copper (Cu) in Fm-3m, magnesium impurity atom on the (100) facet, unreconstructed, with the step along [011], on the vicinal (9 -1 1) surface with terraces 11.4 Å wide, one Mg per 7.6 Å of step, with Mg attached to the step as an adatom by DFT (PBEsol) (remark: converged only to about 0.04 eV) => work function change relative to the clean surface -0.50 eV